| Compound | Space group | System | Theory | Remark | Result | experiment |
|---|---|---|---|---|---|---|
| Al₂GaP₃ | P3m1 | - | DFT-PBEsol | - | C44 42.28 GPa | - |
| Co₃Ta | R3̄m | (0001)-oriented surface, 16.4 Å film | DFT-PBEsol | - | ⟨dNN⟩ 2.468 Å; film thickness (nucleus to nucleus) 14.39 Å; shortest nearest-neighbor distance 2.397 Å | - |
| CoNiGeSi | P21/m | (001) surface, 5.9 Å film | DFT-r2SCAN | - | surface energy σ 1.72 J/m2 | - |
| alpha-CTa₂ | - | (112̄0)-oriented surface, 7.7 Å film | DFT-PBEsol | - | ⟨dNN⟩ 2.120 Å; film thickness (nucleus to nucleus) 6.081 Å; shortest nearest-neighbor distance 2.093 Å | - |
| CdS₂Zn | P3m1 | (112̄0)-oriented surface, 8.0 Å film | DFT (LDA) | doubtful: it includes the strain energy of another functional's geometry | surface energy σ 0.46 J/m2 | - |
| Ge₂SiSn | P4̄m2 | Ga_{Si}, 12.5% Ga | DFT-PBE | - | a 4.167 Å; lattice parameter c 5.952 Å; average bond length at the dopant site (4 nearest neighbors) 2.518 Å; change in average atomic volume 0.514 % | - |
| Se₂W | - | nanosheet | DFT-HSE06 | - | CBM depth below vacuum 3.24 eV | - |
| Lu₂N₃Y | Immm | (010)-oriented surface, 9.6 Å film | DFT-r2SCAN | - | ionisation energy 3.22 eV | - |
| Al₃As₂N | I4̄m2 | (100)-oriented surface, 9.4 Å film | DFT (LDA) | - | CBM depth below vacuum 4.49 eV | - |
| CNb₂Te | Imm2 | (100)-oriented surface, 9.6 Å film | DFT-PBE | - | near-Fermi-level density of states (DOS, window half-width ≈ 0.2 eV) 0.541 states/eV per atom | - |
| Cl₃RbSr | Cmcm | - | DFT-PBE | - | mean atomic volume 33.4 Å³ per atom | - |
| CuP₂ | P2₁/c | (001)-oriented surface, 7.0 Å film | DFT-PBE | - | work function Φ 5.19 eV | - |
| Zn2GaAl3O8 | P1 | - | DFT-PBEsol | - | a 3.091 Å; lattice parameter b 5.352 Å; lattice parameter c 8.703 Å | - |
| BiGeSbSe₄ | - | nanosheet | rev-vdW-DF2 | doubtful | work function Φ 5.00 eV | - |
| S₃Sb₄Te₃ | - | nanosheet | DFT-PBE | - | ionisation energy 5.29 eV | - |
| η-AuSn₄ | Ccce | - | DFT (LDA) | doubtful: it includes the strain energy of another functional's geometry | formation enthalpy -0.12 eV atom⁻¹ | AuSn4 (η, PtSn4 type, Aea2): formation enthalpy = -39.5 kJ/mol |
| MoTe₈W₃ | P6̄m2 | vanadium at the W position (site 2 of 2), 1 in 9 | rev-vdW-DF2 | - | a 3.542 Å; lattice parameter c 28.03 Å; average bond length at the dopant site (6 nearest neighbors) 2.695 Å; change in average atomic volume -0.307 % | - |
| WReO6 | P4/mbm | Ta substituting for W, 1 in 4 | DFT-PBEsol | - | a 5.341 Å; lattice parameter c 7.607 Å; average bond length at the dopant site (6 nearest neighbors) 1.958 Å; change in average atomic volume 0.594 % | - |
| CF₃ORb | P2₁/c | N_{O}, 1 in 4 | DFT-PBEsol | - | net spin magnetisation per cell 1 Bohr magnetons; highest spin moment of any atom 0.357 Bohr magnetons | - |
| OZn | - | (101̄0)-oriented surface, 8.4 Å film | DFT-r2SCAN | - | surface energy σ 1.10 J/m2 | - |
| ClI₂P₃Zn₆ | - | nanosheet | DFT-PBE | doubtful | CBM depth below vacuum 3.04 eV | - |
| Al₂Ga₂InSb₅ | Cm | neutral v_{Sb} (next to 1 Al and 3 In), 30-atom cell, from the pure elements | PBEsol+D3(BJ) | doubtful: it includes the strain energy of another functional's geometry | E_form 2.38 eV | - |
| Cd₂MgTe₄Zn | Amm2 | Bi_{Te} (next to 2 Cd, 1 Mg and 1 Zn), 1 in 16 | PBEsol+U | doubtful: the moment doesn't fit the electron count, so bands are partly filled on this k-mesh | net spin magnetisation per cell 0.515 Bohr magnetons; highest spin moment of any atom 0.184 Bohr magnetons | - |
| N₂NbTa | P6̄m2 | (112̄0)-oriented surface, 5.9 Å film | DFT-PBEsol | doubtful | density of states at the Fermi level 0.680 states/eV per atom | - |
| FeNiPt₂ | P4/mmm | - | DFT-PBEsol | - | a 3.812 Å; lattice parameter c 3.634 Å | a = 3.871, c = 3.635 Å (ferronickelplatinum) |
| MnNiS₂ | R3̄m | - | DFT (LDA) | doubtful | near-Fermi-level density of states (DOS, window half-width ≈ 0.2 eV) 0.595 states/eV per atom | - |
| Hf₂N₃Ti | C2/m | Cl_{N} (site 2 of 2), 1 in 15 | optB86b-vdW | - | near-Fermi-level density of states (DOS, window half-width ≈ 0.4 eV) 0.403 states/eV per atom | - |
| PdSSe | P2₁/c | (001)-oriented surface, 5.8 Å film | DFT-PBE | - | ionisation energy 5.19 eV | - |
| MoTaW₂ | C2/c | (001)-oriented surface, 4.5 Å film | DFT-PBEsol | - | work function Φ 4.65 eV | - |
| GaIn₂Te₃ | Immm | neutral Te_{In}, 30-atom cell, from the pure elements | DFT-PBE | - | E_form 0.92 eV | - |
| CoIrRu | P3m1 | (112̄0)-oriented surface, 6.6 Å film | MACE-MPA-0 (machine-learned potential) | - | surface energy σ 2.57 J/m2 | - |
| Sb₂Te₃ | Immm | (010)-oriented surface, 12.5 Å film | DFT (LDA) | - | work function Φ 4.36 eV | Sb2Te3 (R-3m): work function = 4.45 eV (bulk material value) |